Calculated properties

Task: estimate the r²SCAN+rVV10 result for F2 adsorbed on α-cristobalite SiO2(101) with 4.9 Si-CH3 per nm² (intact molecule, surface coverage 0.61 nm^-2) (remark: at best metastable, as a reacted form is lower in r2SCAN+rVV10).
Answer: shortest nonbonded distance from F of the adsorbed species to O of the substrate surface 2.34 Å and largest change in d(F–F) from the free to the adsorbed molecule 0.030 Å